Computed values

[DFT-r2SCAN] lanthanum scandium rhodium germanide La2ScRh4Ge3 (#115) (remark: metallic, and in good metals electrons carry most of the heat): bulk over shear modulus = 3.12, longitudinal sound speed = 4.73 km/s, transverse sound speed = 2.24 km/s, mean sound speed = 2.52 km/s, Debye temperature = 281 K, minimum lattice thermal conductivity = 0.72 W/(m K)
[DFT-r2SCAN] LaPtAl2Ge (I4mm): shear modulus = 58.7 GPa, Young's modulus = 148 GPa, Poisson ratio = 0.26, density = 7.64 g/cm³, hydrostatic bulk modulus = 101 GPa, universal anisotropy index = 0.03
[r2SCAN+U] chromium fluoride Cr2F5 (#15): elastic constant (C44) = 21.5 GPa, elastic constant (C55) = 47.5 GPa, elastic constant (C66) = 11.3 GPa, elastic constant (C15) = 0.7 GPa, elastic constant (C25) = -19.0 GPa, elastic constant (C35) = -6.1 GPa
[DFT-r2SCAN] Ba-Sr-Ga compound Ba2Sr3Ga4 (#14): mean Bader charge (Ba) = 1.13 e, mean Bader charge (Sr) = 1.26 e, mean Bader charge (Ga) = -1.51 e
[DFT-r2SCAN] TiGeSi (#63): states at the Fermi level = 0.23 per eV per atom
[DFT-r2SCAN] gold rhodium selenide AuRhSe4 (#12): mean Bader charge (Au) = 0.05 e, mean Bader charge (Rh) = 0.32 e, mean Bader charge (Se) = -0.09 e
[r2SCAN+rVV10] Ag2ZnSeBr2 (#36): distance to the next valence band = 0.10 eV
[r2SCAN+rVV10] C16H16O4S (#2): calculated band gap = 3.5 eV
[DFT-r2SCAN] ScPt3Zn2 (P-3m1): interband ε2 (3 eV) = 8.8, interband ε2 (5 eV) = 9.2
[DFT-r2SCAN] SrAlON (#29): hydrostatic bulk modulus = 114 GPa
[DFT-r2SCAN] Ti2O(PO4)2 (#2): mean electron mass = 20.00 m_e
[DFT-r2SCAN] hafnium silicide Hf5Si3 (#140): energy of formation = -0.7 eV/atom; vs experiment: Hf5Si3 (P63/mcm): formation enthalpy -559 kJ/mol (298 K)
[r2SCAN+rVV10] CrSbSe3 (#11): gap slope with pressure = -84.7 meV/GPa, calculated gap slope with log volume = 2.69 eV, calculated least direct gap slope with log volume = 1.65 eV, log moment slope with log volume = 0.22, hydrostatic bulk modulus = 31.7 GPa
[DFT-r2SCAN] CaB2S4 (#148): mean Bader charge (Ca) = 1.60 e, mean Bader charge (B) = 1.79 e, mean Bader charge (S) = -1.30 e
[r2SCAN+U] sodium strontium uranium fluoride NaSr2UF8 (#139): other spins edge below the valence band top = 5.72 eV, other spins edge above the conduction band bottom = 0.11 eV
[r2SCAN+rVV10] BaAu2GeSeS3 (P1): mean Bader basin volume (Ba) = 28.1 Å³, mean Bader basin volume (Au) = 26.2 Å³, mean Bader basin volume (Ge) = 13.3 Å³, mean Bader basin volume (Se) = 29.4 Å³, mean Bader basin volume (S) = 26.6 Å³
[DFT-r2SCAN] Au-Al-Bi compound AuAlBi (#129): electrons per atom (filled shells, Bi 6p) = 3.2, band centre from the Fermi level (filled shells, Bi 6p) = -3.05 eV
[DFT-r2SCAN] Hf2Pd2Cu2InAl (#115): states at Fermi level with spin-orbit coupling = 0.37 per eV per atom
[DFT-r2SCAN] PaNp2S6 (Immm): volume = 23 Å³/atom
[DFT-r2SCAN] RbSr2BiO5 (Immm): mean electron mass = 0.62 m_e
[DFT-HSE06] Na2HPO3 (#14): calculated band gap = 7.6 eV
[r2SCAN+U shifted to the HSE06 gap] nickel cobalt iron oxide NiCoFeO4 (#74): refractive index at long wavelengths = 2.36, electronic permittivity = 5.57, refractive index at 589 nm = 2.52, birefringence at long wavelengths = 0.131, birefringence at 589 nm = 0.180, onset of direct absorption at 1 per μm = 2.65 eV
[r2SCAN+U+rVV10 shifted to the HSE06 gap] rubidium titanium chloride RbTi2Cl7 (#11): onset of direct absorption at 1 per μm = 2.78 eV, calculated onset above band gap = 0.01 eV, onset of direct absorption at 10 per μm = 4.58 eV, direct absorption at 589 nm = 0.00 per μm, efficiency of an ideal solar cell 0.5 μm thick by direct absorption = 4.0 %
[DFT-r2SCAN] gold gallium antimonide Au4GaSb (#2): energy of formation = 0.0 eV/atom